DFT results

Within LAK, Li$_8$Se$_3$O (No. 221) (remark: doubtful: it includes the strain energy of another functional's geometry) is found to have a mixing energy relative to Li$_2$O and Li$_2$Se in the Fm$\bar{3}$m structure of 128.8 meV/atom.